Calculated properties

| compound | space group | method | formation energy [eV/atom] |
|---|---|---|---|
| GaKTe2 | I-42d | DFT (r2SCAN) | -0.8 |
| ZrLaSbO6 | P312 | PBE0 | -2.8 |